DFT results

Calculations on FrBaP (P4/nmm) (element: Ba) with r2SCAN+rVV10, harmonic yield a lowest zone-center optical phonon frequency (dispersion-corrected r2SCAN, negative if imaginary) of 26 cm-1, a largest vibrational wavenumber at the Brillouin-zone centre (r2SCAN, LO shift omitted) of 203 cm-1, a softest cell-doubling zone-boundary phonon in r2SCAN (imaginary frequencies given as negative) of 6 cm-1, a largest imaginary phonon frequency (r2SCAN, given as negative, 0 if none) of 0 cm-1, a maximum phonon frequency (r2SCAN) of 229 cm-1 and a phonon DOS centroid (r2SCAN) of 94 cm-1.